We ran r2SCAN+D3(BJ) on Nb2S3O (Pm) and found that its O–neighbour distance averaged over the 4 closest atoms is 2.227 Å and its S–neighbour distance averaged over the 4 closest atoms is 2.605 Å.
When Zn2SO (Pm) is calculated with HSE06, the O–neighbour distance averaged over the 4 closest atoms is 2.021 Å and the S–neighbour distance averaged over the 4 closest atoms is 2.320 Å.
We ran r²SCAN on AgZn2AlS2O2 (Fmm2) and found that its O–neighbour distance averaged over the 4 closest atoms is 2.077 Å.
We ran r²SCAN on Cu2Al2SO3 (Pm) and found that its O–neighbour distance averaged over the 4 closest atoms is 1.958 Å and its S–neighbour distance averaged over the 4 closest atoms is 2.334 Å.